Computed values

Crystal, Symmetry, Case, Theory, Remark, Result
Pt₃Cu, "I4/mmm, No. 139", -, SOGGA, doubtful, average band velocity magnitude at EF 2.656 10⁵ m/s
Ni₃Pd₃In₂Sn₄, "Imm2, No. 44", -, DFT (PBEsol), -, B0 122 GPa
SnTi₂Se₆, "C2/m, No. 12", -, DFT-LDA, -, electronic DOS in a window of about ±0.2 eV centered on the Fermi energy 0.379 states/eV per atom
CdRh2, Fd-3m, -, HSEsol, -, electronic DOS in a window of about ±0.2 eV centered on the Fermi energy 0.598 states/eV per atom
Zr₄BiAs₃Se₄, "Cm, No. 8", -, AM05, doubtful: it includes the strain energy of another functional's geometry, heat of formation -1.05 eV atom⁻¹
Mg₂LaAg₂, "I4/mmm, No. 139", -, SCAN+rVV10, -, heat of formation -0.32 eV atom⁻¹
MnHfF₆, "R3̄, No. 148", -, PET-OMat-S (machine-learned potential), -, lowest optical phonon frequency at Γ (imaginary shown as negative) -29.25 cm-1
Ge₂PN₃, "P2₁, No. 4", -, optB88-vdW, doubtful: it relaxed to a cell whose proportions differ from the given one's by over 8%, average volume per atom 12.5 A^3/atom
CoIr₂Si₆, "P3̄m1, No. 164", -, DFT (PBEsol), -, B0 190 GPa
ZrIn₂Al, "I4/mmm, No. 139", lattice parameters set to ZrIn₂Ga values, DFT (PBEsol), -, in-plane ρ0 × λ (⊥ c) 17.59 10⁻¹⁶ Ω m²; ρλ product along [001] 18.87 10⁻¹⁶ Ω m²
LiBSe2, I-42d, -, DFT (PBEsol), -, average volume per atom 17.4 A^3/atom
MnGa2S2Se2, P1, -, HSE06 hybrid DFT, -, cell parameter a 5.617 Å; lattice parameter b 5.649 Å; lattice constant c 6.557 Å; D_calc 4.124 g/cm3; mean distance to the closest neighbouring atom 2.349 Å
Y₂Rh₃Si, "R3̄m, No. 166", -, r2SCAN meta-GGA, -, ρλ product along [001] 8.244 10⁻¹⁶ Ω m²
CaBe2P2, P-3m1, -, r2SCAN+rVV10, -, average volume per atom 16.0 A^3/atom
BaCuO₂, "Cmcm, No. 63", -, r2SCAN meta-GGA, -, cell parameter a 3.967 Å; lattice parameter b 16.46 Å; lattice constant c 4.036 Å; D_calc 5.870 g/cm3; mean distance to the closest neighbouring atom 2.064 Å
WMo₂, "P1̄, No. 2", -, HSE06 hybrid DFT, without LO-TO splitting, ω_max(Γ) 272 cm-1